Simulation summary

Crystal & Space group & Theory & Electronic density of states at the Fermi level N(E_F) [per eV per atom] \\
\hline
orthorhombic CuNiMnSe4 & Imma & r²SCAN & 0.41 \\
monoclinic Ca3In2Si4 & C2/m & r²SCAN & 0.18 \\
Ba2MgPt3Ge4 & P-4m2 & r²SCAN & 0.48 \\
orthorhombic Sr2AlSnSe5 & Cmc2_1 & r2SCAN+rVV10 & 0.28 \\
Cu5Au & Amm2 & r²SCAN & 0.30 \\
hexagonal TaRu5 & P-62m & r²SCAN & 1.07 \\
ScHf4TaGe4 & P4/m & r²SCAN & 0.58 \\
Ni9Cu2Zn & P4/mmm & r²SCAN & 0.78 \\
La2CoN3 & Immm & r²SCAN & 0.25 \\
AlIr2O6 & P321 & r²SCAN & 0.44 \\
monoclinic Pd8AlGe2 & C2/m & r²SCAN & 0.41 \\
tetragonal Sc3Cu4 & I4/mmm & r²SCAN & 0.50 \\